Computed values

Compound  System  Theory  Remark  Shift in Ru 3d5/2 core ionisation energy (binding energy plus adsorbate-free surface work function) relative to ruthenium attached to 4 O in RuO4 gas [eV]  Ru 3d5/2 binding-energy shift excluding final-state relaxation, with the pre-adsorption surface work function added (reference: Ru bonded to 4 O in gas-phase RuO4) [eV]  Final-state (FS) term of the Ru 3d5/2 CLS (ref. Ru bound to 4 O in RuO4 gas, adsorbate-free surface WF added) [eV]
clean Ta(110)  Ru atom (in ORu; bonded to O, and to 2 Ta of the surface) of reacted RuO4 (split into ORu (on Ta) and 3 × O (on Ta)), adsorption density 0.81 nm⁻²  r2SCAN ΔSCF on r2SCAN+rVV10 geometries  not checked against measurements; other products may be lower; less sure for a transition metal in a compound  -11.74  -7.54  -4.20